Calculated properties

| Crystal | Space group | Theory | G_H [GPa] | E_Hill [GPa] | C11 [GPa] | C12 [GPa] | C13 [GPa] | C33 [GPa] |
|---|---|---|---|---|---|---|---|---|
| HfWCSi | No. 160 | SevenNet-l3i5 (machine-learned potential) | 61.59 | 166.8 | 255.7 | 113.2 | 183.6 | 307.4 |
| Rh8Cu | No. 139 | SevenNet-l3i5 (machine-learned potential) | 95.83 | 254.1 | 404.0 | 119.2 | 207.6 | 313.6 |
| CoRuNi2Cu8 | No. 139 | MACE-MPA-0 (machine-learned potential) | 56.83 | 151.4 | 187.4 | 140.0 | 128.6 | 183.5 |
| TaNb6WC4 | No. 156 | PET-OMAD-S (machine-learned potential) | 71.89 | 193.1 | 372.2 | 111.8 | 131.3 | 352.9 |